Formula	System	Method	Remark	Infrared intensity (per cell, field normal to the surface) [km/mol]
OH-terminated amorphous SiO2 (4.1 OH nm⁻²)	band of the antisymmetric Si-O stretch of O bonded to two Si (mixed with the Si-O stretch of OH bonded to Si; bend of OH bonded to Si; the lower in wavenumber of 2 such; 2 modes per cell) at the reacting site after the step O-H* + O-Si(nPr)Cl2* → (O)2Si(nPr)Cl* + HCl (earlier: Si(nPr)Cl3 binds at O-H and loses Cl as HCl), A_cell = 1.5 nm²	r²SCAN+rVV10	not checked against measurements; one small patch, and a learned potential made the glass; the product may have lower forms	58
pristine Si(001)(2×1)	band of the wag of SiH2 bonded to C and Si (mixed with the rock of CH3 bonded to Si; Si-C stretch of CH3 bonded to Si; one mode per cell) at the reacting site after the step SiH3CH3(g) → SiH2CH3* + H* (at the two atoms of one dimer (bare Si and bare Si)), A_cell = 2.4 nm²	r²SCAN+rVV10	not checked against measurements; the product may have lower forms	7.6